Calculated properties

At the hybrid DFT (HSE06) level, CdGaSbSe (R3m) (-3% biaxial strain in the (0001) plane, other dimensions held) shows a calculated minimum direct band gap of 0.995 eV, an E_strain of 22.65 meV atom⁻¹ and a mean in-plane stress σ∥ (positive = tensile) of -4.226 GPa.